Simulation summary

| compound | case | functional | remark | result |
|---|---|---|---|---|
| bare (101̄0) surface of AlN | etch step CCl4(g) → CCl3 (on 2 Al) + Cl (on 1 Al), where the CCl3 is held only through its Cl, with no bond from its C to the surface (CCl4 breaking its C-Cl bond), simulation box with 0.93 nm² in-plane area | r2SCAN+rVV10 | not checked against measurements | E_ads of the reactant (negative if bound) -0.97 eV |
| clean Si(111)-2×2 adatom surface | reaction PH2C(CH3)3(g) → PH2* + C(CH3)3* (dissociative adsorption; PH2 goes to the Si rest atom and C(CH3)3 to the Si adatom) at an adatom and the nearest rest atom (bare Si and bare Si), slab model with a 1.54 nm² lateral cell | r2SCAN+rVV10 | not checked against measurements; the surface has already gained unpaired spins | reactant adsorption energy (negative if bound) -1.19 eV |
| clean α-Al₂O₃(0001) | ligand transfer O* + TiF4 → O-TiF3* + F*, which hands F to a top Al atom (originally bonded to 3 O), periodic surface cell, 1.37 nm² in area | r2SCAN+rVV10 | not checked against measurements | reactant adsorption energy before reaction (negative means binding) -4.55 eV; reaction energy with the separated reactants as the zero of energy -4.54 eV |
| GaN(112̄0), otherwise clean | reaction N2H4(g) + Cl* → N2H3* + HCl(g) (exchange with a surface group; the molecule's H atom bonds to the surface group's Cl atom, and the rest of the molecule stays on the surface) at a surface Ga atom, with H bound to one N next to the site, in a cell of 1.14 nm² | HSE06-D3(BJ)//r2SCAN+rVV10 | not checked against measurements | E_ads before reaction (negative = bound) -2.10 eV; final-state energy with the by-product desorbed, referenced to the isolated reactants 0.49 eV |
| hydroxylated monoclinic HfO2(-111), with 2.3 terminal OH, 2.3 bridging OH and 2.3 H2O per nm² | reaction O-H* + Hf(NMe2)4 → O-Hf(NMe2)3* + HNMe2 (first ligand exchange), 1.31 nm² cell | RPBE//r2SCAN+rVV10 | not checked against measurements; includes a rearrangement of the surface | E_ads before reaction (negative = bound) 2.58 eV |
| HfF₄(100) surface | ligand transfer F* + SiCl4 → Cl* + SiFCl3, which hands Cl to a top Hf atom (originally bonded to 6 F; already with 2 Cl in place of as many F), periodic surface cell, 1.52 nm² in area | rev-vdW-DF2//r2SCAN+rVV10 | not checked against measurements | reactant adsorption energy before reaction (negative means binding) -0.29 eV |
| hydroxylated α-cristobalite SiO₂(101) with 4.9 single silanols per nm² | reaction O-Fe(iPr-amd)* + H2S → O-Fe(SH)* + HiPr-amd (co-reactant's ligand exchange; following O-H* + Fe(iPr-amd)2 → O-Fe(iPr-amd)* + HiPr-amd; the grafted Fe is bonded to one O and one OH of the surface; iPr-amd = N,N'-diisopropylacetamidinato), slab model with a 1.63 nm² lateral cell | HSE06-D3(BJ)//r2SCAN+rVV10 | not checked against measurements | reactant adsorption energy (negative if bound) -0.63 eV; energy change on going from the separated reactants to the separated products 0.29 eV; reaction energy for the lowest-energy site found, between separated reactants and separated products 0.15 eV; energy of the adsorbed products relative to the separated reactants, before desorption -1.63 eV; energy needed to release the adsorbed product into the gas phase 1.91 eV |
| Si₀.₅Ge₀.₅(100)-(2×1), with one F on each dimer atom | etch step (*Ge)2SiF2 + F2(g) → (*Ge)SiF3 + *GeF (F2 breaking the Si-Ge back bond; once the site has reacted with 1 F2), bonded neighbors of one Si in the initial state: F (1.58 Å), F (1.59 Å), Ge (2.37 Å), Ge (2.37 Å), lateral cell area 1.22 nm² | HSE06-D3(BJ)//r2SCAN+rVV10 | not checked against measurements; one random arrangement of the alloy | reactant adsorption energy before reaction (negative means binding) -0.04 eV |
| bare MgO(100) surface | reaction Si2Cl6 → SiCl3* + SiCl3* (dissociative adsorption; SiCl3 = trichlorosilyl), slab model with a 1.41 nm² lateral cell | RPBE//r2SCAN+rVV10 | not checked against measurements; that state lies past the path's highest saddle | reactant adsorption energy (negative if bound) 0.00 eV |
| β-Si3N4(0001) with 6.0 OH and 6.0 NH per nm² | reaction O-H* + WF6 → O-WF5* + HF (first ligand exchange), 1.50 nm² cell | RPBE//r2SCAN+rVV10 | not checked against measurements; includes a rearrangement of the surface; other bonds change too | E_ads before reaction (negative = bound) 0.74 eV |
| H-terminated Ge(100)-(2×1) (one H per dimer atom) | etch step (*Ge)2(*GeH)Ge• + NF3(g) → (*Ge)2(*GeH)GeF + NF2(g) (the dangling bond taking F from NF3), simulation box with 1.28 nm² in-plane area | HSE06-D3(BJ)//r2SCAN+rVV10 with a ωB97M-V cluster correction | not checked against measurements | E_ads of the reactant (negative if bound) -0.13 eV; ΣE(isolated products) − ΣE(isolated reactants) -2.29 eV; reaction energy before product desorption (relative to isolated reactants) -2.43 eV; energy required to desorb the volatile reaction product 0.15 eV |
| 2×1-reconstructed Ge(001), otherwise H-terminated | reaction Ge2H6(g) → GeH3* + GeH3* (dissociative adsorption; GeH3 goes to the Ge atom and GeH3 to the Sn atom) at neighbouring atoms of two dimers in one row (bare Ge and bare Sn), slab model with a 2.56 nm² lateral cell | r2SCAN+rVV10 | not checked against measurements | reactant adsorption energy (negative if bound) -0.56 eV; reaction energy with the separated reactants as the zero of energy, to the product -2.05 eV |